DFT results

SiO$_{2}$(101) surface (α-cristobalite) bearing 4.9 OH/nm² as single silanols, reaction O-MoCl4* + AlMe3 → O-MoMeCl3* + AlMe2Cl (ligand swap with a co-reactant; following O-H* + MoCl5 → O-MoCl4* + HCl; the grafted Mo is bonded to one O of the surface), 1.63 nm² surface cell / r2SCAN+rVV10 (remark: not checked against measurements; no saddle was found; the barrier from the intact adsorbed state is unknown) / activation barrier relative to the start of the reaction pathway 0.00 eV / overall reaction barrier, maximum energy rise from any state to a subsequent state, including product desorption 0.26 eV
H/Si(100)-(2×1) at one H per dimer atom, reaction Si-H* + MoCl5 → Si-MoCl4* + HCl, 1.18 nm² supercell / optB88-vdW//r2SCAN+rVV10 (remark: r2SCAN+rVV10 missed its lab check on barriers) / activation energy from the adsorbed state 0.84 eV / TS energy relative to separated reactants -0.05 eV